r2SCAN meta-GGA gives CuPtSbS2 [No. 36] a lightness in the CIE L*a*b* color space of 70, a CIE a* of 2, a CIE 1976 b* coordinate of 3 and a chroma (C*_ab) of 3. r2SCAN meta-GGA predicts that Li2NbO2N [No. 15] has a V_zz at the Nb nucleus of -3.64 ×10²¹ V/m², a η_Q(Nb) of 0.87, an absolute value of the nuclear quadrupole coupling constant of niobium of 28.2 MHz, a highest nuclear quadrupole resonance frequency of niobium of 4.40 MHz, a V_zz at the O nucleus of -0.97 ×10²¹ V/m² and a η_Q(O) of 0.39. r2SCAN meta-GGA predicts that MnPd5Ag2 [I4/mmm] has an average volume of manganese atoms by Bader partitioning of 10.8 Å3, an average volume of palladium atoms by Bader partitioning of 16.3 Å3 and an average volume of silver atoms by Bader partitioning of 15.6 Å3. r2SCAN meta-GGA predicts that LaNiIrGe2 [P4/nmm] has a lightness in the CIE L*a*b* color space of 75, a CIE a* of 0.00, a CIE 1976 b* coordinate of 2 and a chroma (C*_ab) of 2. r2SCAN meta-GGA gives KTlTeF6 [No. 163] an average volume of potassium atoms by Bader partitioning of 20.7 Å3, an average volume of thallium atoms by Bader partitioning of 33.5 Å3, an average volume of tellurium atoms by Bader partitioning of 13.5 Å3 and an average volume of fluorine atoms by Bader partitioning of 18.5 Å3. r2SCAN meta-GGA gives La2AgGa4Al3 [No. 115] a bare conduction-electron plasma energy E_p of 3.46 eV, a minimum unscreened ħω_p over polarizations of 2.04 eV, a first (lowest) plasmon energy of 13.35 eV, a quasi-static Q_LSPR (−ε_1/ε_2) at 633 nm of 0.04, a percentage of solar radiation absorbed by an opaque slab of 38 % and a visible light transmission (VLT) through a 10 nm film of 16 %. r2SCAN meta-GGA predicts that La3MgCu2 [No. 123] has an interband imaginary permittivity ε″ at 0.5 eV of 66, an interband imaginary permittivity ε″ at 0.75 eV of 37, an interband imaginary permittivity ε″ at 1 eV of 28, an interband imaginary permittivity ε″ at 1.25 eV of 24, an interband imaginary permittivity ε″ at 1.5 eV of 23 and an interband imaginary permittivity ε″ at 2 eV of 15. r2SCAN meta-GGA gives Mg3Al [No. 221] an elastic shear modulus of 27.7 GPa, a tensile modulus of 69.9 GPa, a transverse contraction ratio of 0.26, a mass density of 2.01 g/cc, an inverse volume compressibility of 48.4 GPa and an A^U of 0.14. r2SCAN shifted to the HSE06 gap with spin–orbit coupling gives CdI2 (cadmium diiodide) [No. 164] a direct absorption edge (α = 1 μm⁻¹) of 3.36 eV, a calculated absorption onset energy minus bandgap of 0.47 eV, a direct absorption edge (α = 10 μm⁻¹) of 3.90 eV, a direct-transition absorption coefficient α(589 nm) of 0.00 per μm and an ideal PCE at 0.5 μm absorber thickness (direct transitions only) of 1.9 %. r2SCAN+rVV10 shifted to the HSE06 gap predicts that AgBr2Cl6 [No. 15] has a refractive index n (λ → ∞) of 2.19, a high-frequency dielectric constant ε_∞ of 4.78, a real part of the complex refractive index at 589 nm of 2.25, a double refraction at long wavelengths of 0.374, a birefringence at 589 nm of 0.397 and a direct absorption edge (α = 1 μm⁻¹) of 1.42 eV. r2SCAN meta-GGA predicts that La2Sc2Ge2C [I4/mmm] (remark: metallic, and in good metals electrons carry most of the heat) has a B/G of 1.41, a longitudinal wave speed c_L of 5.18 km s⁻¹, a sound velocity v_T (shear mode) of 3.13 km s⁻¹, an average acoustic velocity of 3.46 km s⁻¹, a T_Debye of 362 K and a κ_ph,min of 0.78 W/(m K). Measurements on Na5AgGe2S7 (monoclinic) find a density of 2.912 g/cm³ (calculated from X-ray cell). r2SCAN meta-GGA gives Na5AgGe2S7 [No. 15] an energy above the convex hull of 0.0 meV/atom, a crystal binding energy relative to isolated atoms of 3.41 eV/atom and a mass density of 2.92 g/cc.